KMnScTe3 (No. 63)
functional: r²SCAN+rVV10
electrons per atom (filled shells, Te 5s): 1.8
band centre from the valence band top (filled shells, Te 5s): -10.54 eV
electrons per atom (filled shells, Te 5p): 4.8
band centre from the valence band top (filled shells, Te 5p): -2.07 eV

Ag2Zn7Ga2 (C2/m)
functional: DFT-r2SCAN
permittivity at 633 nm (ε1): -21
permittivity at 633 nm (ε2): 26

beta-V2O5
functional: r²SCAN+rVV10
electron effective mass: 1.20 electron masses

Ni6RuPt (No. 123)
functional: DFT-r2SCAN
magnetisation: 0.89 T
spin polarisation at Fermi level: -60 %

TlFeBr5 (No. 2)
functional: DFT-HSE06
calculated band gap: 2.2 eV

LaScNi10 (Pmmm)
functional: DFT-r2SCAN
formation energy: -0.2 eV per atom

Ni2RhSn4 (No. 166)
functional: DFT-r2SCAN
permittivity at 633 nm (ε1): 2.6
permittivity at 633 nm (ε2): 18

Ta2Fe21B6 (No. 225)
functional: r²SCAN + spin-orbit coupling
orbital moments (spins along a, Ta): -0.047 μB